Computed values

When ZnCdTi4O10 [Amm2] is calculated with SevenNet-0 (machine-learned potential), the bulk elastic modulus is 82 GPa.
When Ag2TaAsO6 [P-1] is calculated with SevenNet-l3i5 (machine-learned potential), the bulk elastic modulus is 56 GPa.
We ran MACE-MPA-0 (machine-learned potential) on MgYGaSn [Pmmm, orthorhombic] and found that its bulk elastic modulus is 57 GPa.
When ZrNiCuAl [F-43m, cubic] is calculated with PET-OMAD-S (machine-learned potential), the bulk elastic modulus is 139 GPa.